Calculations on SmPd2Ge2 in I4/mmm with r²SCAN yield a phonon energy at which the cumulative resistivity at 77 K reaches 50% of its total of 9.0 meV.

Calculations on ZrCuGe in No. 62 with r²SCAN yield a phonon energy at which the cumulative resistivity at 77 K reaches 50% of its total of 16 meV.

With r²SCAN, we obtain for TmPd2In in Fm-3m a phonon energy at which the cumulative resistivity at 77 K reaches 50% of its total of 6.9 meV.

With r²SCAN, we obtain for Ni3Ge2 in No. 51 a phonon energy at which the cumulative resistivity at 77 K reaches 50% of its total of 10 meV.

Calculations on Ti4SiN2 in No. 63 with r²SCAN yield a phonon energy at which the cumulative resistivity at 77 K reaches 50% of its total of 22 meV.

With r²SCAN, we obtain for LuNiSi2 in No. 63 a phonon energy at which the cumulative resistivity at 77 K reaches 50% of its total of 12 meV.

With r²SCAN, we obtain for Sr4GaSi3 in No. 25 a phonon energy at which the cumulative resistivity at 77 K reaches 50% of its total of 12 meV.

With PBEsol+SOC, we obtain for full-Heusler Ni2HfSn a phonon energy at which the cumulative resistivity at 77 K reaches 50% of its total of 8.3 meV.

Calculations on Pb in Fm-3m with r²SCAN yield a phonon energy at which the cumulative resistivity at 77 K reaches 50% of its total of 4.6 meV.

Calculations on Zr3NiO in No. 63 with r²SCAN yield a phonon energy at which the cumulative resistivity at 77 K reaches 50% of its total of 13 meV.

With r²SCAN, we obtain for NdCuSi in No. 194 a phonon energy at which the cumulative resistivity at 77 K reaches 50% of its total of 14 meV.

Calculations on YbAg2Si2 in No. 139 with r²SCAN yield a phonon energy at which the cumulative resistivity at 77 K reaches 50% of its total of 10 meV.